Calculated properties

Crystal & Symmetry & System & Functional & Remark & Result \\
\hline
reaction Si2H6* → 2 SiH3* on Si-terminated IrSi(011) (axes b < a < c) precovered with 2.5 CH2CHCH2 per nm² & - & periodic surface cell of 1.57 square nanometres & harmonic transition-state theory on RPBE//rev-vdW-DF2 & the path may rise further; any barrier to entering the layer is left out; only an estimate, as no saddle converged & log10 of the reaction probability per collision from the gas (300 °C, if the layer doesn't block it) -16.4 \\
non-crystalline In-Ga oxide of metal composition In:Ga = 1:5 & - & O atom (bonded to 1 In and 2 Ga; 3.05 Å from the defect) at an O vacancy holding one H (charge -1; as H on metal; the missing O was bonded to 1 In and 2 Ga; nearest metals Ga at 1.3 Å, Ga at 2.0 Å, In at 2.2 Å, Ga at 3.5 Å and Ga at 3.6 Å) & r²SCAN & not checked against measurements; a learned potential made the glass; metals trap two of the electrons, and in HSE06 such forms are almost never as stable as charge +1; without the cell's charged background, about 0.2 eV higher per unit of positive charge; with the core hole its sign may differ & initial-state O 1s binding-energy shift (relative to its element's mean in the defect-free film) -0.68 eV; initial-state O 1s binding-energy shift (relative to the same atom without the defect) 0.06 eV \\
Br-adsorbed ZrN(100) (θ = 4.8 Br/nm², initially adsorbate-free surface) & - & reaction Br(g) → Br(surface), in-plane supercell area: 0.84 nm2 & RPBE//r2SCAN+rVV10 & not checked against measurements & mean reaction energy (from zero up to this coverage) -3.38 eV \\
HfO2/SiO2 on strained Si0.75Ge0.25(001) with the in-plane lattice constant of Si & - & Si vacancy with added 3 H (charge -1; 3.2 Å into the Si0.75Ge0.25 from the Si0.75Ge0.25/SiO2 interface at the channel's upper face; nearest its centre are H at 1.0 Å, H at 1.1 Å and H at 1.2 Å) in a stack & PBEsol on HSE06 geometries & atoms' shifts narrowly missed their lab check; one small model of the interface; the alloy is an ordered stand-in & initial-state Si 2p binding-energy shift caused by the defect (one atom 4.6 Å from the defect's centre) -0.23 eV; initial-state Si 2p binding-energy shift caused by the defect (one atom 4.7 Å from the defect's centre) -0.21 eV; initial-state O 1s binding-energy shift caused by the defect (one atom 4.8 Å from the defect's centre) -0.19 eV; initial-state O 1s binding-energy shift caused by the defect (one atom 5.0 Å from the defect's centre) -0.23 eV \\
cubic tantalum nitride TaN & Fm-3m & unsupported 1.09-nm-thick nanosheet with (110) faces, made, 7-atomic-layer-thick film & PBEsol on rescaled r2SCAN geometries & - & largest atomic magnetic moment 0.20 μB; lowest atomic magnetic moment (negative if opposed to the largest) 0.00 μB; net sum of the atomic magnetic moments (per 14-atom cell) 0.46 μB \\
clean MgO(100) surface & - & surface Mg atom (bonded to 5 O, and to N of the adsorbate; 0.1 Å above the adsorbate-free surface's top heavy atom; Mg-O 2.07 to 2.22 Å, Mg-adsorbate N 2.18 Å; one of 2 alike) beside intact adsorbed W(NtBu)2(NMe2)2, surface coverage 0.57 nm⁻² & HSE06 ΔSCF on r2SCAN+rVV10 geometries & its lab check passed, but had no case like this & core-level Mg 2p3/2 binding-energy shift (relative to the substrate's own line) 0.21 eV \\
HfO2 & Pca21 & Si on Hf's site next to a vacancy of O, charge -3, spin 1/2, on the O site with 3 Hf at a mean 2.10 Å, about C1 symmetry, nucleus: O with 3 Hf at 2.06 to 2.11 Å, 2.93 Å from the atom with the most spin & r2SCAN on HSE06 geometries & the electron may be partly the host's own; in a test radical the isotropic part was over 25% off the all-electron value & isotropic ¹⁷O hyperfine coupling a -18.0 MHz; axial ¹⁷O hyperfine coupling b (A∥ = a + 2b) -1.52 MHz \\
zincblende AlP & - & Pd substituting for Al & r²SCAN & the spin is unsure & unpaired electrons (charge -1) 2; unpaired electrons (charge -2) 1; local moment on the Pd atom (charge -1, in its PAW sphere) 0.65 μB; local moment on the Pd atom (charge -2, in its PAW sphere) 0.36 μB \\
bare Ir(111) & - & band of the rock of CH3 bonded to N (the highest in wavenumber of 3 such; one mode per cell) at the reacting site after the step SiMe3* → SiMe2* + Me* (earlier: SiMe3(NMe2) dissociates at its bond to NMe2), 1.0 nm² cell & rev-vdW-DF2 & not checked against measurements; the product may have lower forms & infrared intensity (per cell, field normal to the surface) 0.5 km/mol \\
Ga vacancy near the interface of SiO2 on the polar faces of Al0.25Ga0.75N & - & 3.9 Å into the Al0.25Ga0.75N from interface 2 (N-face (000-1) Al0.25Ga0.75N against SiO2), site bonded to 4 N & TASK & one site in one model; the same calculation in HSE06 missed its lab check & transition level above valence band of Al0.25Ga0.75N (0/-1) 1.04 eV \\
(Li, Si)-codoped GaN in the rocksalt structure (4.17% and 8.33% of cation sites, respectively) & - & unstressed, disorder represented by a single Ga42Si4Li2N48 quasirandom cell & r2SCAN+rVV10 & - & mean Bader charge of Ga 1.76 e; mean Bader charge of Li 0.89 e; mean Bader charge of Si 3.11 e; mean Bader charge of N -1.83 e \\
single Sb atom adsorbed at an A-type, square-microfaceted step of Ag(111) & - & - & transition-state theory on PBEsol with r2SCAN+rVV10's prefactor & the same calculation in r2SCAN+rVV10 missed its lab check on barriers; the prefactor is assumed, and may be tenfold off & rate per path of descending the step by exchange (25 °C) 8.6e+10 s⁻¹ \\
amorphous mixed oxide of indium, gallium and zinc in the atomic proportions 2:1:2 & - & O atom (bonded to 1 In and 3 Zn; 2.91 Å from the defect) at interstitial H (charge -1; as H on metal; nearest metals Zn at 1.7 Å, Zn at 1.7 Å, In at 3.2 Å, In at 3.2 Å and Zn at 3.5 Å) & r²SCAN & not checked against measurements; a learned potential made the glass; usually not the lowest form at this charge; without the cell's charged background, about 0.2 eV higher per unit of positive charge; with the core hole its sign may differ & initial-state O 1s binding-energy shift (relative to its element's mean in the defect-free film) 0.16 eV; initial-state O 1s binding-energy shift (relative to the same atom without the defect) -0.02 eV \\
amorphous mixed oxide of indium, gallium and zinc in the atomic proportions 5:1:6 & - & O atom (bonded to 2 In and 2 Zn; to 2 In and 3 Zn without the defect; 2.78 Å from the defect) at an O vacancy (charge +2; the missing O was bonded to 1 In and 2 Zn; nearest metals In at 2.2 Å, Zn at 2.7 Å, Zn at 2.8 Å, Zn at 2.8 Å and Zn at 3.0 Å) & LAK on r2SCAN geometries & such values missed their lab check; a learned potential made the glass; includes a lasting rearrangement of the glass & quadrupole coupling C_Q of ¹⁷O 1.69 MHz \\
Ta(110) at a terrace loading of 0.8 Cl/nm² & - & etch step *TaOCl + *Cl → TaOCl2(g) (the Ta is an adatom, and takes Cl from the terrace), in-plane supercell area: 1.23 nm2 & r2SCAN+rVV10 & - & zero-point correction to the activation barrier -0.01 eV \\
corundum-type Ga2O3 & - & vanadium substituting for Ga & r2SCAN with HSE06 band edges & less sure for a partly filled d or f shell; the host's gap may be too narrow; this method missed its lab check & transition level above valence band (+2/+1) 2.25 eV; transition level below conduction band (+2/+1) 2.38 eV; transition level above valence band (+1/0) 3.00 eV; transition level below conduction band (+1/0) 1.64 eV \\
SiO2 on Si(001) (model 3) & - & Si dangling bond (backed by three Si, a centre of the Pb family) with added O near the interface, 0.9 Å into the Si from interface 1 & HSE & one site in one model; the site was built around H, so may be tight; a lower structure may be missing; the passivant also bonds to other atoms; includes a wider rearrangement of the stack; not checked against measurements & binding energy (positive if bound) relative to a free O atom (charge +1 before and after) 7.71 eV; binding energy (positive if bound) relative to a free O atom (Fermi level at the VBM of Si) 7.70 eV \\
non-crystalline Ga-Zn oxide of metal composition Ga:Zn = 5:1 & - & Ga atom (bonded to 4 O at 1.80 to 1.90 Å) (the lower in coupling of 2 such), non-defective cell, melt-quench realization 3 & r²SCAN & such values missed their lab check; a learned potential made the glass & quadrupole coupling C_Q of ⁷¹Ga -15.5 MHz; field-gradient asymmetry η 0.61 \\
gallium arsenide GaAs & - & Ga vacancy complexed with an As-on-Ga antisite defect, charge 0, spin 1/2, about C1 symmetry, nucleus: As with 3 Ga at 2.41 to 2.45 Å, 3.67 Å from the atom with the most spin & DD-PBE0 on HSE06 geometries & probably depends on the cell's size; the isotropic part lacks core polarization & isotropic ⁷⁵As hyperfine coupling a 102 MHz; axial ⁷⁵As hyperfine coupling b (A∥ = a + 2b) 18.5 MHz \\
O-vacancy defect near the interface of an amorphous SiO2 film on amorphous InGaZnO4 & - & 0.8 Å into the amorphous InGaZnO4 from interface 1, total charge +2, reaction: among the atoms of H in the O vacancy + H on a nearby anion, a step that breaks Zn-O, Zn-O, O-H and Si-H and forms Ga-O, Zn-O, Zn-O, O-H and Si-H & r²SCAN & one path at one site in one model; a more direct path may be much lower; an end point may not be fully relaxed; only one step of a longer route, starting from an intermediate; the reactants have a lower arrangement; not checked against measurements & forward barrier 0.93 eV \\
MFM capacitor at V = 0 (film: Pca21 Hf0.5Zr0.5O2 (111), both electrodes: Ru (0001)) & - & 6 cation planes thick, ordered alloy, hcp Ru strained to fit the film, abrupt single-domain model, polarization counted from cubic fluorite, with V in place of all the outermost cations and 1/2 O added for each outermost cation at its top interface & LDA on r2SCAN+rVV10 geometries & not checked against measurements; sensitive to spin; such voltages were far off in lab checks, mostly with the wrong sign & built-in voltage (top electron barrier minus bottom, at zero displacement field) 0.32 V \\
cubic Zn4SeS3 & P-43m & Pd substituting for Zn, chemically ordered alloy & r2SCAN with HSE06 band edges & less sure for a partly filled d or f shell; the host's gap may be too narrow & transition level above valence band (+1/0) 0.64 eV; transition level below conduction band (+1/0) 2.39 eV; transition level above valence band (0/-1) 1.59 eV; transition level below conduction band (0/-1) 1.45 eV; transition level above valence band (-1/-2) 2.59 eV; transition level below conduction band (-1/-2) 0.44 eV \\
an adlayer of NH2 on Si/Ti-terminated Ti5Si3(0001) & - & 1.44 nm² cell & rev-vdW-DF2 & the surface itself rearranges; the program warned about an electronic state & work function (12.5 per nm²) 2.54 eV; mean Bader charge per adsorbate (12.5 per nm²) -0.72 e \\
dissociation of adsorbed MoO2Br2 into adsorbed MoOBr2 and O on C2H5-precovered Mo(110) (3.6 C2H5 per nm²) & - & periodic surface cell of 1.12 square nanometres & rev-vdW-DF2 & this method missed its lab check on clean surfaces' barriers; the layer rearranges into a higher form than its reference, and a lower one may exist & activation barrier from the adsorbed reactant 0.11 eV \\